DFT results

With r2SCAN+U, we obtain for AgCr(PO4)2 (P-1, triclinic) an Ag 4d projected DOS at the Fermi level (states/eV per Ag atom) of 0.065, a Cr 3d projected DOS at the Fermi level (states/eV per Cr atom) of 0.16, a P 3p projected DOS at the Fermi level (states/eV per P atom) of 0.002 and an O 2p projected DOS at the Fermi level (states/eV per O atom) of 0.037.
With r²SCAN, we obtain for W3GaAl3Ge2 (C2, monoclinic) a W 5d projected DOS at the Fermi level (states/eV per W atom) of 0.62, a Ga 4s projected DOS at the Fermi level (states/eV per Ga atom) of 0.011, a Ga 4p projected DOS at the Fermi level (states/eV per Ga atom) of 0.041, an Al 3p projected DOS at the Fermi level (states/eV per Al atom) of 0.076, a Ge 4s projected DOS at the Fermi level (states/eV per Ge atom) of 0.014 and a Ge 4p projected DOS at the Fermi level (states/eV per Ge atom) of 0.041.
Calculations on NiInTiS3 (P2_1/m, monoclinic) with r²SCAN yield a Ni 3d projected DOS at the Fermi level (states/eV per Ni atom) of 1.19, an In 5s projected DOS at the Fermi level (states/eV per In atom) of 0.17, an In 5p projected DOS at the Fermi level (states/eV per In atom) of 0.044, a Ti 3d projected DOS at the Fermi level (states/eV per Ti atom) of 0.42 and a S 3p projected DOS at the Fermi level (states/eV per S atom) of 0.28.
With r2SCAN+U, we obtain for NiPtSnO6 (P42nm) a Ni 3d projected DOS at the Fermi level (states/eV per Ni atom) of 0.28, a Pt 5d projected DOS at the Fermi level (states/eV per Pt atom) of 0.24, a Sn 5s projected DOS at the Fermi level (states/eV per Sn atom) of 0.007, a Sn 5p projected DOS at the Fermi level (states/eV per Sn atom) of 0.013 and an O 2p projected DOS at the Fermi level (states/eV per O atom) of 0.18.
Calculations on Hf4W2Al3C3 (C2/c) with r²SCAN yield a Hf 5d projected DOS at the Fermi level (states/eV per Hf atom) of 0.41, a W 5d projected DOS at the Fermi level (states/eV per W atom) of 0.56, an Al 3p projected DOS at the Fermi level (states/eV per Al atom) of 0.12 and a C 2p projected DOS at the Fermi level (states/eV per C atom) of 0.070.
Calculations on CaTiSb3 (Pbcm, orthorhombic) with r2SCAN+rVV10 yield a Ca 3d projected DOS at the Fermi level (states/eV per Ca atom) of 0.30, a Ti 3d projected DOS at the Fermi level (states/eV per Ti atom) of 1.39, a Sb 5s projected DOS at the Fermi level (states/eV per Sb atom) of 0.034 and a Sb 5p projected DOS at the Fermi level (states/eV per Sb atom) of 0.36.
With r²SCAN, we obtain for ScCu3Zn9 (C2/m, monoclinic) a Sc 3d projected DOS at the Fermi level (states/eV per Sc atom) of 1.63, a Cu 3d projected DOS at the Fermi level (states/eV per Cu atom) of 0.11 and a Zn 3d projected DOS at the Fermi level (states/eV per Zn atom) of 0.009.
With r2SCAN+rVV10, we obtain for La8As3Se4S (R-3m, rhombohedral) a La 5d projected DOS at the Fermi level (states/eV per La atom) of 0.53, a La 4f projected DOS at the Fermi level (states/eV per La atom) of 0.10, an As 4s projected DOS at the Fermi level (states/eV per As atom) of 0.001, an As 4p projected DOS at the Fermi level (states/eV per As atom) of 0.060, a Se 4p projected DOS at the Fermi level (states/eV per Se atom) of 0.053 and a S 3p projected DOS at the Fermi level (states/eV per S atom) of 0.032.
With r²SCAN, we obtain for CaMnHf2N4 (Cmcm) a Ca 3d projected DOS at the Fermi level (states/eV per Ca atom) of 0.018, a Mn 3d projected DOS at the Fermi level (states/eV per Mn atom) of 0.15, a Hf 5d projected DOS at the Fermi level (states/eV per Hf atom) of 0.024 and a N 2p projected DOS at the Fermi level (states/eV per N atom) of 0.035.
With r²SCAN, we obtain for Zr2W3Si4 (Pnma, orthorhombic) a Zr 4d projected DOS at the Fermi level (states/eV per Zr atom) of 0.62, a W 5d projected DOS at the Fermi level (states/eV per W atom) of 0.75 and a Si 3p projected DOS at the Fermi level (states/eV per Si atom) of 0.11.
With r²SCAN, we obtain for Cr3Mn3B4 (Amm2) a Cr 3d projected DOS at the Fermi level (states/eV per Cr atom) of 0.64, a Mn 3d projected DOS at the Fermi level (states/eV per Mn atom) of 0.47 and a B 2p projected DOS at the Fermi level (states/eV per B atom) of 0.048.
Calculations on LaAu2Zn6 (P4/mmm) with r²SCAN yield a La 5d projected DOS at the Fermi level (states/eV per La atom) of 0.79, a La 4f projected DOS at the Fermi level (states/eV per La atom) of 0.11, an Au 5d projected DOS at the Fermi level (states/eV per Au atom) of 0.064 and a Zn 3d projected DOS at the Fermi level (states/eV per Zn atom) of 0.005.
With r²SCAN, we obtain for LaGa (P2_12_12_1, orthorhombic) a La 5d projected DOS at the Fermi level (states/eV per La atom) of 0.81, a La 4f projected DOS at the Fermi level (states/eV per La atom) of 0.075, a Ga 4s projected DOS at the Fermi level (states/eV per Ga atom) of 0.022 and a Ga 4p projected DOS at the Fermi level (states/eV per Ga atom) of 0.25.
Calculations on MgAl5S8 (F-43m) with r²SCAN yield an Al 3p projected DOS at the Fermi level (states/eV per Al atom) of 0.11 and a S 3p projected DOS at the Fermi level (states/eV per S atom) of 0.047.
Calculations on Cu2AuAl2 (C2/m, monoclinic) with r²SCAN yield a Cu 3d projected DOS at the Fermi level (states/eV per Cu atom) of 0.057, an Au 5d projected DOS at the Fermi level (states/eV per Au atom) of 0.058 and an Al 3p projected DOS at the Fermi level (states/eV per Al atom) of 0.23.
Calculations on TlFeOsO6 (P312) with r2SCAN+U yield a Tl 6s projected DOS at the Fermi level (states/eV per Tl atom) of 0.12, a Tl 6p projected DOS at the Fermi level (states/eV per Tl atom) of 0.034, a Fe 3d projected DOS at the Fermi level (states/eV per Fe atom) of 0.12, an Os 5d projected DOS at the Fermi level (states/eV per Os atom) of 1.33 and an O 2p projected DOS at the Fermi level (states/eV per O atom) of 0.24.
With r²SCAN, we obtain for Nb2Mo3 (P4/mmm, tetragonal) a Nb 4d projected DOS at the Fermi level (states/eV per Nb atom) of 0.40 and a Mo 4d projected DOS at the Fermi level (states/eV per Mo atom) of 0.52.
With r2SCAN+rVV10, we obtain for Y5PTe5 (C2/m) an Y 4d projected DOS at the Fermi level (states/eV per Y atom) of 0.66, a P 3p projected DOS at the Fermi level (states/eV per P atom) of 0.053, a Te 5s projected DOS at the Fermi level (states/eV per Te atom) of 0.002 and a Te 5p projected DOS at the Fermi level (states/eV per Te atom) of 0.069.
With r²SCAN, we obtain for ScMg3Ag4 (P4/mmm, tetragonal) a Sc 3d projected DOS at the Fermi level (states/eV per Sc atom) of 1.38 and an Ag 4d projected DOS at the Fermi level (states/eV per Ag atom) of 0.042.
Calculations on TbNi3Ga2 (P6/mmm) with r²SCAN yield a Tb 5d projected DOS at the Fermi level (states/eV per Tb atom) of 0.53, a Ni 3d projected DOS at the Fermi level (states/eV per Ni atom) of 0.42, a Ga 4s projected DOS at the Fermi level (states/eV per Ga atom) of 0.026 and a Ga 4p projected DOS at the Fermi level (states/eV per Ga atom) of 0.31.
Calculations on Ho3WB7 (Cmcm, orthorhombic) with r²SCAN yield a Ho 5d projected DOS at the Fermi level (states/eV per Ho atom) of 0.18, a W 5d projected DOS at the Fermi level (states/eV per W atom) of 0.29 and a B 2p projected DOS at the Fermi level (states/eV per B atom) of 0.049.
Calculations on Zr2PSe2 (R-3m, rhombohedral) with r2SCAN+rVV10 yield a Zr 4d projected DOS at the Fermi level (states/eV per Zr atom) of 0.51, a P 3p projected DOS at the Fermi level (states/eV per P atom) of 0.076 and a Se 4p projected DOS at the Fermi level (states/eV per Se atom) of 0.16.
Calculations on BaPdAuZn (R3m, rhombohedral) with r²SCAN yield a Ba 5d projected DOS at the Fermi level (states/eV per Ba atom) of 0.40, a Pd 4d projected DOS at the Fermi level (states/eV per Pd atom) of 0.13, an Au 5d projected DOS at the Fermi level (states/eV per Au atom) of 0.050 and a Zn 3d projected DOS at the Fermi level (states/eV per Zn atom) of 0.007.
Calculations on Sc7As2Te2 (Imm2, orthorhombic) with r²SCAN yield a Sc 3d projected DOS at the Fermi level (states/eV per Sc atom) of 0.67, an As 4s projected DOS at the Fermi level (states/eV per As atom) of 0.007, an As 4p projected DOS at the Fermi level (states/eV per As atom) of 0.039, a Te 5s projected DOS at the Fermi level (states/eV per Te atom) of 0.003 and a Te 5p projected DOS at the Fermi level (states/eV per Te atom) of 0.035.
With r²SCAN, we obtain for Ca4IrGa (C2/c) a Ca 3d projected DOS at the Fermi level (states/eV per Ca atom) of 0.23, an Ir 5d projected DOS at the Fermi level (states/eV per Ir atom) of 0.14, a Ga 4s projected DOS at the Fermi level (states/eV per Ga atom) of 0.017 and a Ga 4p projected DOS at the Fermi level (states/eV per Ga atom) of 0.61.
With r²SCAN, we obtain for Hf4Nb2C3S3 (C2/c) a Hf 5d projected DOS at the Fermi level (states/eV per Hf atom) of 0.51, a Nb 4d projected DOS at the Fermi level (states/eV per Nb atom) of 0.77, a C 2p projected DOS at the Fermi level (states/eV per C atom) of 0.069 and a S 3p projected DOS at the Fermi level (states/eV per S atom) of 0.078.
With r²SCAN, we obtain for MnRhPd6 (C2/m) a Mn 3d projected DOS at the Fermi level (states/eV per Mn atom) of 0.18, a Rh 4d projected DOS at the Fermi level (states/eV per Rh atom) of 1.76 and a Pd 4d projected DOS at the Fermi level (states/eV per Pd atom) of 0.85.
Calculations on Co3Ta2Se8 (Pbam, orthorhombic) with r²SCAN yield a Co 3d projected DOS at the Fermi level (states/eV per Co atom) of 0.42, a Ta 5d projected DOS at the Fermi level (states/eV per Ta atom) of 0.30 and a Se 4p projected DOS at the Fermi level (states/eV per Se atom) of 0.084.
With r²SCAN, we obtain for HfCo5 (P6/mmm, hexagonal) a Hf 5d projected DOS at the Fermi level (states/eV per Hf atom) of 0.57 and a Co 3d projected DOS at the Fermi level (states/eV per Co atom) of 1.02.
Calculations on Sc6Si2Te3Se (C2/m, monoclinic) with r²SCAN yield a Sc 3d projected DOS at the Fermi level (states/eV per Sc atom) of 0.70, a Si 3p projected DOS at the Fermi level (states/eV per Si atom) of 0.072, a Te 5s projected DOS at the Fermi level (states/eV per Te atom) of 0.002, a Te 5p projected DOS at the Fermi level (states/eV per Te atom) of 0.068 and a Se 4p projected DOS at the Fermi level (states/eV per Se atom) of 0.042.
With r²SCAN, we obtain for Nb2RuPd (P4/mmm, tetragonal) a Nb 4d projected DOS at the Fermi level (states/eV per Nb atom) of 0.85, a Ru 4d projected DOS at the Fermi level (states/eV per Ru atom) of 0.48 and a Pd 4d projected DOS at the Fermi level (states/eV per Pd atom) of 0.20.
With r²SCAN, we obtain for PdCu6Ge2 (Immm) a Pd 4d projected DOS at the Fermi level (states/eV per Pd atom) of 0.21, a Cu 3d projected DOS at the Fermi level (states/eV per Cu atom) of 0.088, a Ge 4s projected DOS at the Fermi level (states/eV per Ge atom) of 0.059 and a Ge 4p projected DOS at the Fermi level (states/eV per Ge atom) of 0.37.